La$_{2}$Rh$_{3}$IrGe$_{4}$ (No. 115)
functional: r2SCAN meta-GGA
wavelength (dip in reflectance): 540 nm
reflectance (dip in reflectance): 42 %

RuP3 (P-1)
functional: r2SCAN meta-GGA
electron mass (at 31° from b): 0.54 m_e
electron mass (at 24° from the normal to the bc plane): 0.64 m_e
electron mass (at 22° from the normal to the ab plane): 2.2 m_e

LiCoAlF6 (P42nm)
functional: r2SCAN+U
volume: 10.3 Å³ per atom

C$_{13}$H$_{10}$N$_{2}$O$_{6}$ (No. 2)
functional: r2SCAN+rVV10 shifted to the HSE06 gap
refractive index at 589 nm (at 45° from b): 1.50
refractive index at 589 nm (at 41° from a): 2.00
refractive index at 589 nm (at 35° from c): 2.18